Li2CaCeF8 in I-4 was studied in r²SCAN, where its E_CB2 − E_CB1 equals 0.03 eV, its hole effective mass mh* equals 11 m_e, its valence-band density-of-states effective mass equals 21 m_e, its Nv at 300 K equals 2.4e+21 cm^-3 and its E(VB) − E(VB−1) equals 0.00 eV.
Within r²SCAN, monoclinic RbCeNbO₅ in #15 is found to have an E_CB2 − E_CB1 of 0.00 eV, a hole effective mass mh* of 1.7 m_e, a valence-band density-of-states effective mass of 5.2 m_e, a Nv at 300 K of 2.9e+20 cm^-3 and an E(VB) − E(VB−1) of 0.55 eV.
Within r²SCAN, monoclinic Na₂UB₂O₇ in #15 is found to have an E_CB2 − E_CB1 of 0.00 eV, a hole effective mass mh* of 1.9 m_e, a valence-band density-of-states effective mass of 2.1 m_e, a Nv at 300 K of 7.8e+19 cm^-3 and an E(VB) − E(VB−1) of 0.12 eV.
Within r²SCAN, tetragonal K₃UO₂F₅ in #88 is found to have an E_CB2 − E_CB1 of 0.00 eV, a hole effective mass mh* of 19 m_e, a valence-band density-of-states effective mass of 18 m_e, a Nv at 300 K of 2e+21 cm^-3 and an E(VB) − E(VB−1) of 0.00 eV.
triclinic InNpO₄(OH)₂ in #2 was studied in r²SCAN, where its E_CB2 − E_CB1 equals 0.52 eV, its hole effective mass mh* equals 2.4 m_e, its valence-band density-of-states effective mass equals 2.7 m_e, its Nv at 300 K equals 1.1e+20 cm^-3 and its E(VB) − E(VB−1) equals 0.46 eV.
Within r²SCAN, trigonal Li₆CaCeO₆ in #163 is found to have an E_CB2 − E_CB1 of 0.00 eV, a hole effective mass mh* of 7.1 m_e, a valence-band density-of-states effective mass of 14 m_e, a Nv at 300 K of 1.3e+21 cm^-3 and an E(VB) − E(VB−1) of 0.00 eV.
Within r²SCAN, monoclinic LaP₅O₁₄ in #14 is found to have an E_CB2 − E_CB1 of 0.00 eV, a hole effective mass mh* of 25 m_e, a valence-band density-of-states effective mass of 11 m_e, a Nv at 300 K of 8.9e+20 cm^-3 and an E(VB) − E(VB−1) of 0.00 eV.
Within r²SCAN, trigonal CeMgTeO₆ in #163 is found to have an E_CB2 − E_CB1 of 0.00 eV, a hole effective mass mh* of 3.4 m_e, a valence-band density-of-states effective mass of 12 m_e, a Nv at 300 K of 1e+21 cm^-3 and an E(VB) − E(VB−1) of 0.03 eV.
Within r²SCAN, rhombohedral Li₈CeO₆ in #148 is found to have an E_CB2 − E_CB1 of 0.21 eV, a hole effective mass mh* of 2.8 m_e, a valence-band density-of-states effective mass of 8.7 m_e, a Nv at 300 K of 6.4e+20 cm^-3 and an E(VB) − E(VB−1) of 0.06 eV.
Within r²SCAN, monoclinic K₃CeF₇ in #8 is found to have an E_CB2 − E_CB1 of 0.11 eV, a hole effective mass mh* of 14 m_e, a valence-band density-of-states effective mass of 13 m_e, a Nv at 300 K of 1.1e+21 cm^-3 and an E(VB) − E(VB−1) of 0.00 eV.